crystal & space group & case & functional & remark & result \\
\hline
gaseous InH(OMe)⁺ & - & singlet, cation of: hydrido(methoxo)indium & ωB97X-D3(BJ) & - & r(In-H) (center to ligand) 1.638 angstrom; In-O internuclear distance 1.870 angstrom; bond angle ∠(H–In–O) 173 deg \\
initially clean Si(100)-p(2×2) with buckled dimers after adsorption of 6.8 F atoms per nm² & - & removal of one surface atom as SiF(g), 1.18 nm² cell & HSE06//r²SCAN+rVV10 & not checked against measurements; an upper bound & removal energy of the most easily removed site found, with surface species providing any ligands 5.99 eV \\
O-vacancy defect in an a-In-Zn-O film composition of In:Zn = 1:5 (atomic) & - & mean over sites & DD-PBE0 & a learned potential made the glass; not checked against measurements; some of its traps are shallow in r2SCAN, and may ionise in a larger cell & (0/2+) charge transition level below the CBM -0.09 eV; position of the +2/0 charge-state transition below the conduction band bottom, once each charge state has taken any downhill hop -0.17 eV; thermodynamic +2/0 transition level measured down from the CBM, both charges on a single site 0.13 eV \\
fragmentation of an isolated CuCl(OH) molecule into CuCl⁻ and OH upon electron attachment & - & - & ωB97M-V//ωB97X-D3(BJ) & not checked against measurements; the double hybrid and the other functionals disagree & 0 K thermochemical threshold energy 1.18 eV \\
α-quartz SiO2 & P3221 & Zn on Si's site, net spin 1 μB at charge +1 and 0 μB at charge 0, in a metastable form at charge +1 & r²SCAN & it has rearranged away from the named sites; the same atoms are lower as another defect; the spin is unsure; such energies were too low in their lab check & vertical luminescence energy for conduction-band electron capture, initial defect charge +1 5.37 eV; vertical excitation energy from the VBM to the defect level, initial charge state +1 1.23 eV \\
tantalum mononitride & P$\bar{6}$m2 & decohesion between adjacent (0001) planes, WC-type structure, cut between atomic planes 1.44 Å apart, with Ta outermost on one side and N on the other & r²SCAN & r2SCAN probably overstates the clean faces' magnetism & cleavage stress σ at an opening of 0.15 Å (unrelaxed) 49.1 GPa; cleavage stress σ at an opening of 0.3 Å (unrelaxed) 78.4 GPa; cleavage stress σ at an opening of 0.45 Å (unrelaxed) 91.8 GPa; cleavage stress σ at an opening of 0.56 Å (unrelaxed) 94.2 GPa; cleavage stress σ at an opening of 0.6 Å (unrelaxed) 93.9 GPa; cleavage stress σ at an opening of 0.8 Å (unrelaxed) 82.8 GPa \\
polar orthorhombic (Pca21) ZrO2 with Ge on 6.25% of the cation sites & - & (111) film at +1% biaxial strain, one quasi-random Zr30Ge2O64 cell, uniform polarization reversal with the polar and spacer layers swapping roles & r²SCAN+rVV10 & - & mean anion displacement between the two polarization states, relative to the cations 0.444 angstrom; effective charge of an anion over its travel -1.93 e \\
hydrolytic Si–O cleavage facilitated by aqueous ethylenediamine in a Si(OSiH$_{3}$)$_{2}$F-OSiH$_{3}$ cluster representing SiO$_{2}$ & - & 3 further explicit waters, etchant at 1 mol/L, associative path & r²SCAN-D4/SMD//B3LYP-D4 & this method missed its lab check & overall free-energy barrier ΔG‡ (25 °C, largest climb from the reactants or any earlier minimum) 41.3 kJ/mol; log10(k$_{Eyring}$/s⁻¹) per bond at 25 °C with 1 mol/L etchant 5.6 \\
amorphous InGaZnO4 of low density (5.53 g/cm³) & - & H atom (neighbours Zn at 1.67 Å (which has 3 O), Zn at 1.67 Å (1 O); nearest O at 2.45 and 2.85 Å) at an O vacancy holding one H (charge -1; as H on metal; the missing O was bonded to 1 In and 2 Zn; nearest metals Zn at 1.2 Å, In at 1.9 Å, Zn at 2.1 Å, Ga at 3.1 Å and Zn at 3.7 Å) & LAK on r²SCAN geometries & such values missed their lab check, which had only other elements; a learned potential made the glass; metals trap two of the electrons, and in HSE06 such forms are almost never as stable as charge +1; includes a lasting rearrangement of the glass & ²H NMR quadrupolar coupling parameter C_Q 0.055 MHz; electric field gradient asymmetry parameter 0.53 \\
Al3Ti & I4/mmm & Ti vacancy, D022 structure & r²SCAN + defect scattering theory & not checked against measurements & orientationally averaged specific residual resistivity (dilute limit) 39.1 μΩ cm per at.%; dilute-limit defect resistivity per at.% for current along a 34.9 μΩ cm per at.%; dilute-limit defect resistivity per at.% for current along c 47.5 μΩ cm per at.% \\
reaction Mo(OH)* + H* → Mo* + H2O* on Mo/Si-terminated tetragonal MoSi2(110) & - & - & RPBE//rev-vdW-DF2 & this method puts whole depositions too far uphill & energy of reaction with all species adsorbed separately 1.08 eV \\
AlH3(N(CH3)3) adsorbed on Ru(0001) precovered with 13.8 Al per nm² & - & 1.02 nm² cell & r²SCAN+rVV10//rev-vdW-DF2 & the same calculation in rev-vdW-DF2 missed its lab check on clean surfaces; an adsorbed state may be short-lived & surface binding energy of the adsorbate, E$_{b}$ (negative if bound) -1.25 eV \\
bare ZrN(100) & - & etch step *NH + HBr(g) → Br (on 1 Zr) + *NH-H (HBr splitting its H-Br bond; once the site has reacted with 1 HBr), 1.36 nm² cell & RPBE//r²SCAN+rVV10 & not checked against measurements; its electronic state is in doubt & adsorption energy before reaction (negative if bound) -0.27 eV \\
oxygen vacancy near the a-Al$_{2}$O$_{3}$/a-InGaZnO$_{4}$ interface & - & 1.5 Å into the amorphous InGaZnO4 from interface 1, at a site bonded to 1 Ga + 2 In & HSE & one site in one model; the carrier is trapped on other atoms nearby & net magnetic moment (spin only) in charge state 0 0.00 Bohr magnetons; minimum Ga-In distance across the vacancy (q = 0) 3.98 angstrom \\
substitutional Ti on an Hf site near the amorphous HfO$_{2}$/amorphous SiO$_{2}$ interface & - & 0.4 Å into the amorphous HfO2 from interface 2, at a site bonded to 7 O & TASK & one site in one model; includes a wider rearrangement of the stack; not converged with the cell's size; the same calculation in HSE06 missed its lab check & U_eff = E(q+1) + E(q−1) − 2E(q) at q = -2 -0.08 eV; U_eff = E(q+1) + E(q−1) − 2E(q) at q = -3 0.51 eV \\
the transition state in the aqueous cleavage of the Si-O bond of Si(CH3)3-OSiH3 (a cluster model of a low-k organosilicate) by HF with HCl & - & 3 further explicit waters, etchant at 1 mol/L, its parts already together, direct path with no adduct; at this point: Si-F forms, Si-O breaks and 3 H transfers & B3LYP-D4/C-PCM & - & silicon–oxygen separation along the bond to the leaving group 1.902 angstrom; abs(ν$_{imag}$) 253 cm^-1; silicon–fluorine separation along the forming bond 2.206 angstrom; entering group–reaction centre–leaving group angle 179 deg \\